crystal & space group & system & functional & remark & result \\
\hline
ordered Sn0.25Ge0.75O2 & C2/m, #12 & - & r2SCAN & - & hole conductivity effective mass (directional harmonic mean) 1.353 m₀ \\
Ba2MnTeO6 & Fm-3m, #225 & - & MS2 & - & net spin moment 0.50 Bohr magnetons per atom \\
ordered FePt2Se0.5S1.5 & Cm, #8 & - & HSE06 & doubtful: it includes the strain energy of another functional's geometry & formation energy from the elements 0.05 eV atom⁻¹ \\
Mn5Ga2Ge & I-4m2, #119 & biaxial ε_∥ = -2%, (001) plane & HSE06 & not the ground state & computed band gap 0.00 eV \\
Sn2Si4C3Ge3 & Pmm2 & +2% biaxial strain in the (010) plane & PBEsol & - & volume 17.6 Å³/atom \\
Mg2PtO4 & Cmmm, #65 & - & r2SCAN & - & computed band gap 2.26 eV \\
C8H32B6CrO2 & P2_1/c, #14 & at 4.5 GPa & HSE06 & not the ground state; doubtful: the run may have ended in a false, metastable or unconverged electronic or spin state & computed band gap 3.41 eV \\
PbSi6CGe6 & R3m, #160 & - & MACE-MPA-0 (machine-learned potential) & without LO-TO splitting & highest phonon wavenumber at q = 0 (without LO–TO splitting) 468 1/cm \\